First-principles data

## Ag4AlVO6 (F222, no. 22), +3% axial strain along [010] at fixed cross-section
DFT (PBE) results
average nearest-neighbor distance: 1.987 angstrom
min. V–1NN distance: 1.831 angstrom
longest V–neighbour distance in the first coordination sphere: 2.053 angstrom

## WSSe (P-3m1, no. 164), ε_biax = +2% in the (0001) plane, all other strains zero
PBE+D3(BJ) results
average nearest-neighbor distance: 2.466 angstrom
min. Se–1NN distance: 2.541 angstrom
longest Se–neighbour distance in the first coordination sphere: 2.541 angstrom

## ScGe2SbSe5 (P3m1, no. 156), +3% axial strain along [1-100] at fixed cross-section
rev-vdW-DF2 results
average nearest-neighbor distance: 2.708 angstrom
min. Ge–1NN distance: 2.706 angstrom
longest Ge–neighbour distance in the first coordination sphere: 3.020 angstrom

## W2Mo (Fmmm, no. 69), +3% axial strain along [100] at fixed cross-section
DFT (PBE) results
average nearest-neighbor distance: 2.773 angstrom
min. W–1NN distance: 2.773 angstrom
longest W–neighbour distance in the first coordination sphere: 2.785 angstrom

## NbPt2Se6 (C2/m), on the lattice of NbPt2S6
PBE+D3(BJ) results
average nearest-neighbor distance: 2.520 angstrom
mean Se-site bond distance (CN = 3): 2.545 angstrom

## SnBi4Te7 (P-3m1), +3.6% biaxial strain in the (0001) plane, other dimensions held
rev-vdW-DF2 results
average nearest-neighbor distance: 3.174 angstrom
min. Sn–1NN distance: 3.232 angstrom
longest Sn–neighbour distance in the first coordination sphere: 3.232 angstrom

## SrLuAl4Ge4 (P2/m, no. 10), ε_biax = +2.4% in the (001) plane, all other strains zero
DFT (PBE) results
average nearest-neighbor distance: 2.682 angstrom
min. Al–1NN distance: 2.560 angstrom
longest Al–neighbour distance in the first coordination sphere: 2.651 angstrom

## Li3Mn3SbO8 (C2/m, no. 12), ε_biax = +3.6% in the (001) plane, all other strains zero
DFT (PBEsol) results
average nearest-neighbor distance: 2.003 angstrom
min. O–1NN distance: 1.954 angstrom
longest O–neighbour distance in the first coordination sphere: 2.504 angstrom

## TiNb2CN2 (I4mm, no. 107), shear strain of +6.75% between the [001] and [100] directions
DFT (PBE) results
average nearest-neighbor distance: 2.152 angstrom
min. C–1NN distance: 2.073 angstrom
longest C–neighbour distance in the first coordination sphere: 2.201 angstrom

## VNi3 (I4/mmm), on the lattice of VPd3
DFT (PBEsol) results
average nearest-neighbor distance: 2.698 angstrom
mean Ni-site bond distance (CN = 12): 2.706 angstrom

## SnSeTe, 2D slab, same cell size and shape as WSeTe
DFT (PBEsol) results
average nearest-neighbor distance: 2.815 angstrom
thickness d from the bottommost to the topmost atom: 5.443 angstrom
mean Sn-site bond distance (CN = 6): 3.150 angstrom

## TaMnB2 (Amm2, no. 38), same cell size and shape as VMnB2
DFT (PBEsol) results
average nearest-neighbor distance: 1.942 angstrom
mean Ta-site bond distance (CN = 7): 2.222 angstrom